Q: What does DFT-PBEsol give for intermetallic WCd6 [Fm-3m]?
A: The volume is 20.9 Å³ per atom.

Task: estimate the rVV10 result for C26H26Cl2N2S3 [P-1] (remark: without LO-TO splitting).
Answer: highest zone-center phonon frequency 3130 cm⁻¹

Q: What does PET-OMAD-S (machine-learned potential) give for Zn6SSe2Te3 [Pm]?
A: The formation energy is -0.53 eV per atom.

Task: estimate the MACE-MPA-0 (machine-learned potential) result for intermetallic W3Pt [Pm-3n] (with the lattice vectors of Nb3Pt).
Answer: shear modulus (Hill average) 40.84 GPa, Young's modulus (Hill average) 111.8 GPa, elastic constant C11 263.5 GPa, elastic constant C12 80.61 GPa, elastic constant C44 22.16 GPa and Poisson's ratio (Hill average) 0.368

Q: What does DFT-PBEsol give for the lead indium tin oxide PbIn2SnO6 [R-3]?
A: The formation energy is -1.54 eV per atom.

Task: estimate the PET-MAD-S 1.6 (machine-learned potential) result for the scandium indium aluminum nitride ScInAl2N4 [P4/mmm].
Answer: volume 10.3 Å³ per atom

Task: estimate the r2SCAN+rVV10 result for C4H3OsO4P [Cc] (with the lattice vectors of C4H3FeO4P).
Answer: calculated band gap 3.22 eV

Q: What does AK13 give for CdSnSeTe [P63mc] (with the lattice vectors of SnZnSeTe)?
A: The mean electron effective mass is 0.38 electron masses.

Q: What does hybrid DFT (HSE06) give for the barium gallium iron oxide Ba2GaFe3O8 [P3] (remark: not the ground state)?
A: The volume is 16.5 Å³ per atom.

Task: estimate the DFT-PBEsol result for In3GaAs4 [I4/mmm] (+1.6% biaxial strain in the (001) plane).
Answer: density of states within about 0.2 eV of the Fermi level 0.564 states/eV per atom, energy relative to the unstrained cell 5.803 meV/atom and mean in-plane stress, positive in tension 2.590 GPa

Q: What does optB86b-vdW give for intermetallic Ta5Nb3 [Im-3m]?
A: The volume is 17.9 Å³ per atom.

Task: estimate the DFT-PBEsol result for CuCoSnTe4 [Imma].
Answer: lowest optical phonon at the zone centre (negative if imaginary) 27.47 cm⁻¹